Simulation summary

Calculations on Co at an interstitial site (Co_i) in cubic boron arsenide (defect charge +1, spin magnetic moment 2 μB) with GGA-PBEsol (remark: from a small supercell, whose images affect the defect strongly) yield a direction-independent on-site spring constant k of cobalt of 8.0 eV/Å².